DFT results

Q: What does optPBE-vdW give for Co₇NiGe₄ [C2/m, #12]?
A: The E_form is -0.09 eV atom⁻¹.